Computed values

| formula | space group | system | method | result |
|---|---|---|---|---|
| Mg6GeO8 | Fm-3m | (100) surface | the study of adsorption in HSE06+D4 (starting from r²SCAN's structures) | H2O adsorption energy (HSE06+D4) -1.90 eV; NH3 adsorption energy (HSE06+D4) -1.69 eV; HSE06+D4 adsorption energy difference (H2O minus NH3) -0.21 eV |
| FeVMoO7 | P-1 | (010) surface | the study of adsorption in HSE06+D4 (starting from r²SCAN's structures) | H2O adsorption energy (HSE06+D4) -0.69 eV; NH3 adsorption energy (HSE06+D4) -1.06 eV; HSE06+D4 adsorption energy difference (H2O minus NH3) 0.37 eV |
| (100) monoclinic lanthanum tantalate surface | P21/c | - | the study of adsorption in HSE06+D4 (starting from r²SCAN's structures) | H2O adsorption energy (HSE06+D4) -0.87 eV |
| (100) ZnBeO2 surface | Pna21 | - | the study of adsorption in HSE06+D4 (starting from r²SCAN's structures) | H2O adsorption energy (HSE06+D4) -1.26 eV |
| CdAs2O6 | P-31m | (10-11) surface | the study of adsorption in HSE06+D4 (starting from r²SCAN's structures) | H2O adsorption energy (HSE06+D4) -1.30 eV |